At the transition-state theory on r²SCAN+rVV10 level, the reaction O-H* + HfCl4 → O-HfCl3* + HCl on aminated m-HfO₂(001) with 3.8 bridging NH₂/nm² and 3.8 bridging OH/nm² (supercell area 1.06 nm², p_gas = 10 Pa) (remark: not checked against measurements; the slab has a lower form) shows a −k_B d ln k_des/d(1/T) of the gaseous product at 250 °C of 0.57 eV, a log10 of the prefactor of desorption of the gaseous product in s⁻¹ at 250 °C of 15.7 and a decadic logarithm of the rate constant for release of the gaseous product from the surface in s⁻¹ at 250 °C of 10.2.

According to transition-state theory on rev-vdW-DF2//r²SCAN+rVV10, the reaction Ru(cymene)(chd·H)* + H2 → Ru(chd·H)(H2)* + cymene (with further changes of bonds) on amorphous SiO₂ at an OH density of 4.1 per nm² on which Ru(cymene)(chd) has bound as O-Ru(cymene)(chd·H)* by taking H from a surface O-H* (supercell area 1.45 nm², p_gas = 10 Pa) (remark: not checked against measurements; one patch of a glass that a learned potential made; other bonds change too; the precursor's own reaction is doubtful; the slab has a lower form; with estimated vibrations) has a −k_B d ln k_des/d(1/T) of the gaseous product at 250 °C of 0.70 eV and a decadic logarithm of the rate constant for release of the gaseous product from the surface in s⁻¹ at 250 °C of 10.9.